Computed values

formula; space group; functional; result
rhombohedral Ca₃Bi₂Te₆; No. 166; r2SCAN+rVV10; "thermal-conductivity-weighted median phonon mean free path at 300 K from r2SCAN BTE calculations 26.7 nm; Tr(κL)/3 of the isotopically pure material at 300 K (BTE, r2SCAN functional) 1.97 W/mK; four-phonon scattering fraction for heat-carrying modes at 300 K from the Boltzmann transport equation with r2SCAN 9.7 %"
tetragonal Ba₂SrAu₂Al₂O₅; No. 139; r2SCAN; "thermal-conductivity-weighted median phonon mean free path at 300 K from r2SCAN BTE calculations 3.0 nm; Tr(κL)/3 of the isotopically pure material at 300 K (BTE, r2SCAN functional) 2.40 W/mK; four-phonon scattering fraction for heat-carrying modes at 300 K from the Boltzmann transport equation with r2SCAN 13.0 %"
hexagonal Li₂CuSb; No. 194; r2SCAN; "thermal-conductivity-weighted median phonon mean free path at 300 K from r2SCAN BTE calculations 35.9 nm; 4-phonon to total scattering rate ratio τ_4ph⁻¹/τ_tot⁻¹ for heat-carrying modes at 300 K (r2SCAN) 13 %"
monoclinic Cd₂Sn₂Sb₃P; No. 5; r2SCAN+rVV10; "thermal-conductivity-weighted median phonon mean free path at 300 K from r2SCAN BTE calculations 160.5 nm; four-phonon scattering fraction for heat-carrying modes at 300 K from the Boltzmann transport equation with r2SCAN 15.8 %"
KNa8V3O3S9; Cc; r2SCAN; "thermal-conductivity-weighted median phonon mean free path at 300 K from r2SCAN BTE calculations 10.6 nm; four-phonon scattering fraction for heat-carrying modes at 300 K from the Boltzmann transport equation with r2SCAN 24.7 %"
orthorhombic MoSi₂; No. 62; r2SCAN; "thermal-conductivity-weighted median phonon mean free path at 300 K from r2SCAN BTE calculations 61.4 nm; four-phonon scattering fraction for heat-carrying modes at 300 K from the Boltzmann transport equation with r2SCAN 2.5 %; κL(isotopically pure)/κL(natural) − 1 (r2SCAN, 300 K) 19.4 %"
orthorhombic Gd₂TiO₅; -; r2SCAN; "thermal-conductivity-weighted median phonon mean free path at 300 K from r2SCAN BTE calculations 71.9 nm; four-phonon scattering fraction for heat-carrying modes at 300 K from the Boltzmann transport equation with r2SCAN 3.0 %"
DyTa7O19; P-6c2; r2SCAN; "thermal-conductivity-weighted median phonon mean free path at 300 K from r2SCAN BTE calculations 13.8 nm; Tr(κL)/3 of the isotopically pure material at 300 K (BTE, r2SCAN functional) 2.38 W/mK; four-phonon scattering fraction for heat-carrying modes at 300 K from the Boltzmann transport equation with r2SCAN 13.7 %"
trigonal Be₆Al₄Si₈C₁₁N₄; No. 156; r2SCAN+rVV10; "thermal-conductivity-weighted median phonon mean free path at 300 K from r2SCAN BTE calculations 140.2 nm; Tr(κL)/3 of the isotopically pure material at 300 K (BTE, r2SCAN functional) 117.04 W/mK; four-phonon scattering fraction for heat-carrying modes at 300 K from the Boltzmann transport equation with r2SCAN 2.2 %"
hexagonal BaGa₁₂O₁₉; No. 186; r2SCAN; "thermal-conductivity-weighted median phonon mean free path at 300 K from r2SCAN BTE calculations 19.7 nm; four-phonon scattering fraction for heat-carrying modes at 300 K from the Boltzmann transport equation with r2SCAN 5.3 %"
hexagonal MnTe; -; r2SCAN+rVV10; "thermal-conductivity-weighted median phonon mean free path at 300 K from r2SCAN BTE calculations 6.7 nm; four-phonon scattering fraction for heat-carrying modes at 300 K from the Boltzmann transport equation with r2SCAN 14.2 %"
Ce2AuP2O; P-1; r2SCAN; "thermal-conductivity-weighted median phonon mean free path at 300 K from r2SCAN BTE calculations 49.5 nm; four-phonon scattering fraction for heat-carrying modes at 300 K from the Boltzmann transport equation with r2SCAN 5.6 %"